Within HSE, MgSnZn2Te4 (space group C2/m) is found to have a lowest q = 0 optical phonon frequency ν_opt (minus sign if imaginary) of 22.23 cm-1.
Ga4N2PAs (space group R3m) was studied in MACE-MPA-0 (machine-learned potential), where its lowest q = 0 optical phonon frequency ν_opt (minus sign if imaginary) equals 50.73 cm-1.
Within r²SCAN, Ca2Pd3Si (space group R-3m) is found to have a lowest q = 0 optical phonon frequency ν_opt (minus sign if imaginary) of 82.17 cm-1.
In3BN3P (space group P3m1) was studied in PBEsol+D3(BJ)-ATM, where its lowest q = 0 optical phonon frequency ν_opt (minus sign if imaginary) equals 55.93 cm-1.
Within r²SCAN, Ta6As5P (space group P-62m) is found to have a lowest q = 0 optical phonon frequency ν_opt (minus sign if imaginary) of 114.2 cm-1.
ZnCdSe₂ (space group Cm, no. 8) was studied in HSE, where its lowest q = 0 optical phonon frequency ν_opt (minus sign if imaginary) equals 40.19 cm-1.
BiY₄P₂Se (space group P2/m, no. 10) was studied in MACE-MPA-0 (machine-learned potential), where its lowest q = 0 optical phonon frequency ν_opt (minus sign if imaginary) equals 72.01 cm-1.
In₂CuPdAu₂ (space group P4̄m2, no. 115) was studied in SevenNet-l3i5 (machine-learned potential), where its lowest q = 0 optical phonon frequency ν_opt (minus sign if imaginary) equals 50.28 cm-1.